Ba2 La1 O6 Zr1 (space group C2/m, no. 12) | r2SCAN | site-projected magnetic moment of La: 0.03 μ_B
Ba1 Eu1 F5 (space group C2/c, no. 15) | r2SCAN | hull distance: 0.0 meV/atom | crystal binding energy relative to isolated atoms: 5.33 eV atom⁻¹ | mass per unit volume: 5.87 g/cm3